pristine ($\bar{1}$11) facet of m-HfO$_{2}$, surface Hf atom (bonded to 6 O, and to C of the adsorbate; 0.9 Å below the adsorbate-free surface's top heavy atom) beside intact adsorbed AlMe2Cl, coverage 0.76 per nm²
functional: r2SCAN ΔSCF on r2SCAN+rVV10 geometries
remark: its lab check passed, but had no case like this; less sure for a transition metal in a compound
Hf 4f7/2 core-level shift with respect to the substrate line: 0.19 eV
Hf 4f7/2 BE shift from the substrate line (initial-state part only): 0.13 eV
ΔBE_final(Hf 4f7/2) vs. substrate peak: 0.06 eV

bare Ru(0001) surface, reaction C6H6N* + H2 → aniline + H* at a full inhibitor layer of aniline (bound by aniline → C6H6N* + ½ H2; 1.9 per nm²), 1.57 nm² cell
functional: r2SCAN+rVV10
net Bader charge of the reacting N atom at the TS: -1.17 e

3C-SiC (space group F$\bar{4}$3m, no. 216), B dopant on a Si site (B$_{\mathrm{Si}}$), 3C polytype, charge 0, spin 1/2, about C3v symmetry, nucleus: C with 4 Si at 1.89 to 1.90 Å, 2.96 Å from the atom with the most spin, mean of 3 alike
functional: r2SCAN on HSE06 geometries
atomic spin population (Voronoi partitioning): 0.046 electrons

rutile TiO2 with 2 Bi for Ti and 1 O vacancy in 16 formula units, lowest arrangement found, stress-free, space group Cm, the ideal rutile cell's axes a ≤ b, single domain at 0 K and fixed strain
functional: DFT (PBEsol)
remark: the same calculation in r2SCAN+rVV10 missed its lab check; the rutile cell can't hold a distortion that may lower it; the cell is polar, so this may be a frozen ferroelectric's response; undoped rutile TiO2 comes out much too soft
smallest principal component of the static permittivity tensor: 65.7
median eigenvalue of the static permittivity tensor ε$_{s}$: 215
static dielectric constant κ along the highest-permittivity principal axis: 250